First-principles data

| crystal | system | method | remark | O K-edge XANES onset energy at σ = 0.25 Mb [eV] | normalized first moment of the O K-edge XAS spectrum over 528–548 eV [eV] | O K-edge NEXAFS peak position (1st of 3) [eV] | energy of the 2nd of 3 maxima in the oxygen K-edge X-ray absorption spectrum [eV] | O K-edge absorption peak energy (3rd of 3 peaks) [eV] |
|---|---|---|---|---|---|---|---|---|
| amorphous In-Ga-Zn oxide (In:Ga:Zn = 2:1:1) | O atom (neighbours Zn at 1.89 Å (which has 4 O), Zn at 1.89 Å (4 O), In at 2.06 Å (5 O)), defect-free, quenched sample 7, 1 eV broadening, energy scale calibrated to ZnO's measured peak | LAK with a full core hole on r2SCAN geometries | such values missed their lab check; a learned potential made the glass | 531.56 | 538.57 | 534.7 | 537.6 | 540.1 |